Simulation summary

1. trigonal Zn2MgO3 (P-3m1), neutral zinc vacancy (VZn), 24-atom cell, from the pure elements: PBEsol formation energy 4.70 eV
2. Ti2CoNiSi2 (Pmc21), neutral Ni vacancy, 24-atom cell, from the pure elements: HSE06 (remark: doubtful: it includes the strain energy of another functional's geometry) formation energy 2.66 eV
3. Cd2Zn3Se5 (R3m), neutral Se vacancy (site 2 of 5), 40-atom cell, from the pure elements: r²SCAN+SOC (remark: doubtful: it includes the strain energy of another functional's geometry) formation energy 4.01 eV
4. trigonal Bi2Ca3Sb (P-31m), neutral antimony self-interstitial (Sb_{i}), 36-atom cell, from the pure elements: PBEsol (remark: doubtful) formation energy 0.59 eV
5. monoclinic Ga3In2PAs4 (Cm), neutral arsenic vacancy (VAs) (next to 2 Ga and 2 In), 30-atom cell, from the pure elements: LDA (remark: doubtful: it includes the strain energy of another functional's geometry) formation energy 2.77 eV
6. monoclinic Ga2In3As4Sb (Cm), neutral arsenic vacancy (VAs) (site 3 of 4), 30-atom cell, from the pure elements: r2SCAN formation energy 2.93 eV
7. monoclinic Zr8CO3 (C2/m), neutral zirconium vacancy (VZr) (site 3 of 3), 36-atom cell, from the pure elements: r2SCAN formation energy 3.74 eV
8. triclinic AlIn5PSb5 (P1), neutral aluminum antisite on the indium site (AlIn) (site 1 of 5), 36-atom cell, from the pure elements: r2SCAN (remark: doubtful: it includes the strain energy of another functional's geometry) formation energy -0.24 eV